{"formula": "Fe7GaN2", "sg": "#225", "xc": "r2SCAN meta-GGA", "unscreened free-carrier plasma energy ħω_p [eV]": 3.17, "lowest plasmon frequency [eV]": 15.36, "total solar absorptance of an opaque surface [%]": 46, "fraction of daylight transmitted by a 10-nm-thick film [%]": 25, "absorptive part ε_2 of the interband dielectric function averaged from 800 to 2500 nm": 35}
{"formula": "La3CuGeSe7", "sg": "#173", "xc": "r2SCAN+rVV10", "lanthanum 5d occupation number per atom": 1.8, "lanthanum 4f occupation number per atom": 0.2, "DOS-weighted average of E − E_VBM over occupied La 4f states [eV]": -1.40, "copper 3d occupation number per atom": 9.7, "DOS-weighted average of E − E_VBM over occupied Cu 3d states [eV]": -1.59, "germanium 4s occupation number per atom": 1.3}
{"formula": "CaRuRh2Ga4", "sg": "R-3m", "xc": "r2SCAN meta-GGA", "real part of the dielectric function at 633 nm": 2.8, "imaginary part of the relative permittivity at 633 nm": 18}
{"formula": "HgCo(SeCN)4", "sg": "I-4", "xc": "r2SCAN meta-GGA", "mean Hg Bader volume [Å³]": 25.8, "mean Co Bader volume [Å³]": 11.7, "mean C Bader volume [Å³]": 12.0, "mean N Bader volume [Å³]": 20.7, "mean Se Bader volume [Å³]": 34.7}
{"formula": "Sc4AlC2S", "sg": "P-6m2", "xc": "r2SCAN meta-GGA", "reflectance at 450 nm [%]": 36, "reflectance at 550 nm [%]": 40, "reflectance at 633 nm [%]": 42, "reflectance at 650 nm [%]": 42}
{"formula": "AsP", "sg": "#164", "xc": "r2SCAN+rVV10", "shortest As–P distance [Å]": 2.37}
{"formula": "TaMn2Ga5", "sg": "#139", "xc": "r2SCAN + SOC", "spin magnetization μ₀M [T]": 0.60}
{"formula": "BiVO4", "sg": "#63", "lab value": "BiVO4 (pucherite, Pbcn): density 6.57 g/cm³ (calculated from X-ray cell)", "xc": "r2SCAN meta-GGA", "formation energy relative to the convex hull [meV per atom]": 55, "atomisation energy per atom [eV per atom]": 5.11, "density [g cm⁻³]": 5.59, "ΔE_f with SOC [eV per atom]": -1.970}
{"formula": "Sn2Se3", "sg": "Pnma", "xc": "r2SCAN+rVV10", "remark": "elastically unstable", "11 component of the elastic stiffness tensor in Voigt notation [GPa]": 19.4, "12 component of the elastic stiffness tensor in Voigt notation [GPa]": 13.8, "13 component of the elastic stiffness tensor in Voigt notation [GPa]": 18.0, "22 component of the elastic stiffness tensor in Voigt notation [GPa]": 75.5, "23 component of the elastic stiffness tensor in Voigt notation [GPa]": 23.2, "33 component of the elastic stiffness tensor in Voigt notation [GPa]": 29.8}
{"formula": "Rb2YAcO4", "sg": "#10", "xc": "r2SCAN meta-GGA", "formation energy relative to the convex hull [meV per atom]": 40, "atomisation energy per atom [eV per atom]": 5.37, "density [g cm⁻³]": 5.95, "ΔE_f with SOC [eV per atom]": -2.812}
{"formula": "NiAuF5", "sg": "C2/c", "xc": "r2SCAN+U", "formation energy relative to the convex hull [meV per atom]": 98, "density [g cm⁻³]": 6.40, "ΔE_f with SOC [eV per atom]": -1.601}
{"formula": "La2YAg6", "sg": "#191", "xc": "r2SCAN meta-GGA", "11 component of the elastic stiffness tensor in Voigt notation [GPa]": 112, "12 component of the elastic stiffness tensor in Voigt notation [GPa]": 81.8, "13 component of the elastic stiffness tensor in Voigt notation [GPa]": 46.3, "33 component of the elastic stiffness tensor in Voigt notation [GPa]": 55.7, "44 component of the elastic stiffness tensor in Voigt notation [GPa]": 19.6}
{"formula": "Dy6Co2Ga", "sg": "Immm", "xc": "r2SCAN meta-GGA", "incompressibility [GPa]": 57}
{"formula": "Hg3GeO2F6", "sg": "#164", "xc": "HSE06 hybrid DFT", "calculated smallest direct gap [eV]": 3.70, "calculated band gap including spin-orbit coupling [eV]": 3.49, "calculated direct band gap with SOC [eV]": 3.49}
{"formula": "MnPt8", "sg": "I4/mmm", "xc": "r2SCAN meta-GGA", "remark": "metallic, and in good metals electrons carry most of the heat", "K/μ": 2.99, "longitudinal speed of sound [km/s]": 4.29, "transverse sound velocity [km/s]": 2.06, "average speed of sound [km/s]": 2.32, "characteristic Debye temperature Θ [K]": 279, "κ_min [W/(m·K)]": 0.77}
{"formula": "NaGe6As6", "sg": "#12", "xc": "r2SCAN meta-GGA", "reflectance at 450 nm [%]": 39, "reflectance at 550 nm [%]": 35, "reflectance at 633 nm [%]": 33, "reflectance at 650 nm [%]": 32}
{"formula": "Y6AgSi2S14", "sg": "#1", "xc": "HSE06 hybrid DFT", "calculated smallest direct gap [eV]": 0.80}
{"formula": "BaCa2In6O12", "sg": "#174", "xc": "r2SCAN meta-GGA", "V/N [A^3/atom]": 13.2}
{"formula": "Ca2MgAl3", "sg": "R-3m", "xc": "r2SCAN meta-GGA", "energy width ΔE of the hyperbolic window [eV]": 0.00, "absorptive part ε_2 of the interband dielectric function averaged from 800 to 2500 nm": 29}
{"formula": "NH4BAsO4F", "sg": "#9", "xc": "r2SCAN+rVV10", "effective mass of holes in the b direction [m_0]": 17, "m*_h (35° off [10−1]) [m_0]": 28, "m*_h (16° off [101]) [m_0]": 41}
{"formula": "ordered Hf0.5Ti0.5AgGe2", "sg": "#99", "xc": "r2SCAN meta-GGA", "resistivity–mean free path product along the worst axis [×10⁻¹⁶ Ω m²]": 20.6}
{"formula": "BaFeC", "sg": "#129", "xc": "r2SCAN+rVV10", "largest local spin moment inside an integration sphere [Bohr magnetons]": 1.56}
{"formula": "La5NSe4", "sg": "#139", "xc": "r2SCAN+rVV10", "wavelength of the reflectance dip [nm]": 570, "reflectance at the dip [%]": 9}
{"formula": "Fe3Co4Al", "sg": "P4/mmm", "xc": "r2SCAN meta-GGA", "absorption cross section per unit volume of a small sphere in water from 400 to 700 nm [μm²/μm³]": 12, "absorption cross section per unit volume of a small sphere in water from 700 to 1350 nm [μm²/μm³]": 5.9}
{"formula": "LaY3(BO3)4", "sg": "#155", "xc": "r2SCAN meta-GGA", "shortest B–O distance [Å]": 1.37, "shortest Y–O distance [Å]": 2.24, "shortest La–O distance [Å]": 2.50}
{"formula": "Ca2AgScTe4", "sg": "P2/m", "xc": "r2SCAN + SOC", "SOC-induced valence-band spin splitting [meV]": 0.00, "valence-band linear Rashba/Dresselhaus spin-splitting coefficient [eV Å]": 0.00, "conduction-electron spin splitting [meV]": 0.00, "spin-splitting strength α in the conduction band [eV Å]": 0.00}
{"formula": "ζ-Pu3Ga", "xc": "r2SCAN meta-GGA", "plutonium 6d occupation number per atom": 2.2, "occupied Pu 6d band centre relative to E_F [eV]": -1.72, "plutonium 5f occupation number per atom": 5.4, "occupied Pu 5f band centre relative to E_F [eV]": -1.03, "gallium 4s occupation number per atom": 0.9, "occupied Ga 4s band centre relative to E_F [eV]": -5.87}
{"formula": "La2NiCu", "sg": "#11", "xc": "r2SCAN meta-GGA", "incompressibility [GPa]": 46}
{"formula": "Ca6AgIn2", "sg": "P42/mnm", "xc": "r2SCAN meta-GGA", "calculated band gap [eV]": 0.00}
{"formula": "Sc6Ni2Ge", "sg": "Immm", "xc": "r2SCAN meta-GGA", "scandium 3d occupation number per atom": 1.9, "occupied Sc 3d band centre relative to E_F [eV]": -1.58, "nickel 3d occupation number per atom": 8.8, "occupied Ni 3d band centre relative to E_F [eV]": -2.43, "germanium 4s occupation number per atom": 1.5, "occupied Ge 4s band centre relative to E_F [eV]": -8.93}
{"formula": "Cs3Pb2I2Cl5", "sg": "#139", "xc": "HSE06 hybrid DFT", "calculated band gap [eV]": 2.97}
{"formula": "SrRuF6", "sg": "#5", "xc": "r2SCAN meta-GGA", "V/N [A^3/atom]": 15.6}